At the BEEF-vdW level, Ag2Pd6B [Fm-3m] (remark: doubtful) shows a near-Fermi-level density of states (DOS, window half-width ≈ 0.2 eV) of 0.328 states/eV per atom.
According to SOGGA, ordered RuGa0.5Al0.5 [Fm-3m] has a near-Fermi-level density of states (DOS, window half-width ≈ 0.2 eV) of 0.815 states/eV per atom and a mean magnitude of the group velocity on the Fermi surface of 5.115 10⁵ m/s.
According to OFR2, VInSe2 [P-6m2] (+2.25% [0001]/[1-100] shear strain) has a near-Fermi-level density of states (DOS, window half-width ≈ 0.2 eV) of 0.546 states/eV per atom, a mean magnitude of the group velocity on the Fermi surface of 3.463 10⁵ m/s, a strain energy Es of 0.429 meV/atom and a σ_shear of 0.280 GPa.
At the DFT (PBEsol) level, L12 TiPt3 (remark: doubtful) shows a near-Fermi-level density of states (DOS, window half-width ≈ 0.2 eV) of 0.453 states/eV per atom.
According to LDA+SOC, cobalt distannide (CoSn2) [I4/mcm] has a near-Fermi-level density of states (DOS, window half-width ≈ 0.2 eV) of 0.507 states/eV per atom.
At the HSEsol+SOC level, Al3ZnY2 [P3m1] shows a near-Fermi-level density of states (DOS, window half-width ≈ 0.2 eV) of 0.372 states/eV per atom.
According to hybrid DFT (HSE06), InPt2Zn [Cmcm] has a near-Fermi-level density of states (DOS, window half-width ≈ 0.2 eV) of 0.197 states/eV per atom.
According to DFT (PBEsol), Ta2WRu [Fm-3m] (remark: doubtful: the average over energy may be far from the value at the Fermi level itself, and can even change the other way) has a near-Fermi-level density of states (DOS, window half-width ≈ 0.2 eV) of 0.377 states/eV per atom.
At the WC level, Sn3AgAu4 [Pmm2] ([001] axis strained uniaxially by +2%) shows a near-Fermi-level density of states (DOS, window half-width ≈ 0.2 eV) of 0.388 states/eV per atom.
At the DFT (PBEsol) level, Ag3ZnBa [I4mm] shows a near-Fermi-level density of states (DOS, window half-width ≈ 0.2 eV) of 0.404 states/eV per atom, a G_VRH of 12.47 GPa, a Hill Young's modulus EH of 34.88 GPa, an elastic modulus C11 of 78.54 GPa, an elastic modulus C12 of 34.17 GPa and an elastic modulus C13 of 55.78 GPa.
At the vdW-DF-cx level, BaTaO3 [Pm-3m] shows a near-Fermi-level density of states (DOS, window half-width ≈ 0.2 eV) of 0.230 states/eV per atom.
According to HSE06+D3(BJ), PtTiNbSe6 [P3m1] has a near-Fermi-level density of states (DOS, window half-width ≈ 0.2 eV) of 0.286 states/eV per atom.
At the r2SCAN+SOC level, ordered Ba0.5Sr0.5PtGe3 [Amm2] shows a near-Fermi-level density of states (DOS, window half-width ≈ 0.2 eV) of 0.306 states/eV per atom.
According to hybrid DFT (HSE06), AgLaCuGa2 [I-4m2] has a near-Fermi-level density of states (DOS, window half-width ≈ 0.2 eV) of 0.430 states/eV per atom.
At the LAK level, CuZnHf4 [P4/mmm] shows a near-Fermi-level density of states (DOS, window half-width ≈ 0.2 eV) of 0.536 states/eV per atom.
At the hybrid DFT (HSE06) level, In2Ag3Ni [P-3m1] shows a near-Fermi-level density of states (DOS, window half-width ≈ 0.2 eV) of 0.266 states/eV per atom.
According to GFN1-xTB (tight binding), Zr2S [P63/mmc] has a near-Fermi-level density of states (DOS, window half-width ≈ 0.2 eV) of 3.947 states/eV per atom.
At the hybrid DFT (HSE06) level, NiAlGe [F-43m] shows a near-Fermi-level density of states (DOS, window half-width ≈ 0.2 eV) of 0.272 states/eV per atom and a mean magnitude of the group velocity on the Fermi surface of 11.20 10⁵ m/s.
According to hybrid DFT (HSE06), Pd3Hg2 [C2/m] has a near-Fermi-level density of states (DOS, window half-width ≈ 0.2 eV) of 0.324 states/eV per atom.
According to hybrid DFT (HSE06), Cu3Pt [R-3m] (on the lattice of Cu3Ni) has a near-Fermi-level density of states (DOS, window half-width ≈ 0.2 eV) of 0.285 states/eV per atom and a mean magnitude of the group velocity on the Fermi surface of 9.814 10⁵ m/s.
At the DFT (r2SCAN) level, TiZn2Ga [P4/mmm] shows a near-Fermi-level density of states (DOS, window half-width ≈ 0.2 eV) of 0.348 states/eV per atom, a mean magnitude of the group velocity on the Fermi surface of 5.565 10⁵ m/s, a direction-averaged Drude plasma frequency of 4.737 eV, a Drude plasma frequency for light polarized in the basal plane of 4.930 eV, a c-axis Drude plasma frequency of 4.324 eV and a mean ρ0 × λ over crystal directions of 14.61 10⁻¹⁶ Ω m².
At the DFT (PBEsol) level, ZnSrSi [P6_3/mmc] (fixed BaZnSi cell) shows a near-Fermi-level density of states (DOS, window half-width ≈ 0.2 eV) of 0.334 states/eV per atom, a direction-averaged Drude plasma frequency of 2.610 eV, a Drude plasma frequency for light polarized in the basal plane of 3.024 eV, a c-axis Drude plasma frequency of 1.465 eV, a mean ρ0 × λ over crystal directions of 34.46 10⁻¹⁶ Ω m² and an ab-plane ρ × λ of 26.34 10⁻¹⁶ Ω m².
At the DFT (LDA) level, AlCuV [I4mm] shows a near-Fermi-level density of states (DOS, window half-width ≈ 0.2 eV) of 0.525 states/eV per atom and a mean magnitude of the group velocity on the Fermi surface of 3.385 10⁵ m/s.
At the DFT (LDA) level, RhLa2 [R-3m] ((0001) plane strained biaxially by -1.6%) (remark: doubtful: it relaxed to a cell whose proportions differ from the given one's by over 8%) shows a near-Fermi-level density of states (DOS, window half-width ≈ 0.2 eV) of 0.982 states/eV per atom, a mean magnitude of the group velocity on the Fermi surface of 4.040 10⁵ m/s, a strain energy Es of 2.570 meV/atom and a half-trace of the in-plane stress tensor (compression negative) of -0.871 GPa.